First-principles data

Calculations on a neutral S-site vacancy in a sheet of InGaSSe (supercell size: 36 atoms) with HSEsol (remark: doubtful) yield a valence band maximum below the vacuum level of 5.89 eV.

With PBEsol, we obtain for the (100) surface of theta-Al2O3 (thickness t = 11.6 Å) a valence band maximum below the vacuum level of 7.07 eV.

With RPBE, we obtain for the (010) surface of SnSiO4 (space group Cmmm) (thickness t = 6.5 Å) a valence band maximum below the vacuum level of 7.37 eV.

Calculations on a slab cut parallel to the (110) plane of ZrSiO4 (~9 Å thick) with PBEsol yield a valence band maximum below the vacuum level of 7.85 eV.